{"compound": "CaMgAl2Si2N6", "space_group": "#7", "method": "G0W0@r2SCAN", "calculated Eg (G0W0) [eV]": 5.86}
{"compound": "Ga2AlGe3As3O18", "space_group": "P312", "method": "G0W0@r2SCAN", "calculated Eg (G0W0) [eV]": 4.89}
{"compound": "KYO2", "space_group": "#166", "method": "G0W0@r2SCAN", "calculated Eg (G0W0) [eV]": 6.55}
{"compound": "TlAsO3", "space_group": "#148", "method": "G0W0@r2SCAN", "calculated Eg (G0W0) [eV]": 4.38}
{"compound": "Sc2Al2Si11C11O6", "space_group": "P3m1", "method": "G0W0@r2SCAN", "calculated Eg (G0W0) [eV]": 2.94}
{"compound": "GaGeAsO6", "space_group": "#149", "method": "G0W0@r2SCAN", "calculated Eg (G0W0) [eV]": 4.50}
{"compound": "Tl2ReTc3O16", "space_group": "P-1", "method": "G0W0@r2SCAN", "calculated Eg (G0W0) [eV]": 3.92}
{"compound": "BiScSnO6", "space_group": "#30", "method": "G0W0@r2SCAN", "calculated Eg (G0W0) [eV]": 2.77}
{"compound": "InClF2", "space_group": "Cmcm", "method": "G0W0@r2SCAN", "calculated Eg (G0W0) [eV]": 5.33}
{"compound": "thallium borohydride", "space_group": "#216", "method": "G0W0@r2SCAN", "calculated Eg (G0W0) [eV]": 6.12}
{"compound": "Li2CaOS", "space_group": "#194", "method": "G0W0@r2SCAN", "calculated Eg (G0W0) [eV]": 5.95}
{"compound": "K2Zn21Se22", "space_group": "#115", "method": "G0W0@r2SCAN", "calculated Eg (G0W0) [eV]": 2.74}
{"compound": "AlV(P2O7)2", "space_group": "#2", "method": "G0W0@r2SCAN", "calculated Eg (G0W0) [eV]": 3.60}
{"compound": "Cs3K3Ba4Ta2O12", "space_group": "#22", "method": "G0W0@r2SCAN", "calculated Eg (G0W0) [eV]": 4.83}
{"compound": "SrY2Al2O7", "space_group": "#139", "method": "G0W0@r2SCAN", "calculated Eg (G0W0) [eV]": 6.33}
{"compound": "corundum-type Mg4Ta2O9", "method": "G0W0@r2SCAN", "calculated Eg (G0W0) [eV]": 6.94}
{"compound": "strontium tellurate", "space_group": "#60", "method": "G0W0@r2SCAN", "calculated Eg (G0W0) [eV]": 5.45}
{"compound": "Ca2BeGeSiO7", "space_group": "#4", "method": "G0W0@r2SCAN", "calculated Eg (G0W0) [eV]": 7.46}
{"compound": "DyO(NO3)", "space_group": "Aem2", "method": "G0W0@r2SCAN", "remark": "4f levels left out", "calculated Eg (G0W0) [eV]": 5.93}
{"compound": "LiMgGaO3", "space_group": "#36", "system": "atoms: as cut", "method": "G0W0@r2SCAN", "calculated Eg (G0W0) [eV]": 5.75}
{"compound": "TiSnMoO7", "space_group": "#14", "method": "G0W0@r2SCAN", "calculated Eg (G0W0) [eV]": 3.17}
{"compound": "SrCa3O2(O2)2", "space_group": "#129", "method": "G0W0@r2SCAN", "calculated Eg (G0W0) [eV]": 5.75}
{"compound": "CASN", "space_group": "#9", "method": "G0W0@r2SCAN", "calculated Eg (G0W0) [eV]": 5.63, "experimental value": "CaAlSiN3 (orthorhombic, Cmc21): band gap 4.91 eV"}
{"compound": "Zn3GaS4Br", "space_group": "#82", "method": "G0W0@r2SCAN", "calculated Eg (G0W0) [eV]": 3.23}
{"compound": "Li2BiTaO6", "space_group": "R3", "method": "G0W0@r2SCAN", "calculated Eg (G0W0) [eV]": 3.30}
{"compound": "CrNb4V2SiO20", "space_group": "#3", "method": "G0W0@r2SCAN", "calculated Eg (G0W0) [eV]": 3.18}
{"compound": "La3AlO6", "space_group": "#36", "method": "G0W0@r2SCAN", "calculated Eg (G0W0) [eV]": 6.87}
{"compound": "La2YAlO6", "space_group": "#36", "method": "G0W0@r2SCAN", "calculated Eg (G0W0) [eV]": 6.53}
{"compound": "niobia", "space_group": "#55", "method": "G0W0@r2SCAN", "calculated Eg (G0W0) [eV]": 2.96, "experimental value": "Nb2O5 (phase not stated): band gap 3.4 eV (approximate)"}
{"compound": "BiGaHf2Ti4O16", "space_group": "#13", "method": "G0W0@r2SCAN", "calculated Eg (G0W0) [eV]": 3.32}
{"compound": "Bi6MoO9Cl6", "space_group": "#12", "method": "G0W0@r2SCAN", "calculated Eg (G0W0) [eV]": 3.90}
{"compound": "NaGeSiN3", "space_group": "Cc", "method": "G0W0@r2SCAN", "calculated Eg (G0W0) [eV]": 3.88}